Computed values

zinc indium selenide (ZnIn2Se4) [Fd-3m]
functional: DFT-PBEsol
energy per atom referenced to the Aem2 structure: 25.6 meV atom⁻¹